DFT results

| Crystal | Symmetry | System | Method | Result |
|---|---|---|---|---|
| GeLa5Se4 | I4/m | neutral lanthanum vacancy (V_{La}) (next to 2 Ge and 4 Se), 30-atom simulation cell | HSE06 | D(E) averaged from about 0.4 eV below to about 0.4 eV above EF 0.338 states/eV per atom |
| (010) SiZnZr2 surface | Amm2 | 9.5 Å thick | vdW-DF3-opt2 | D(E) averaged from about 0.2 eV below to about 0.2 eV above EF 0.900 states/eV per atom |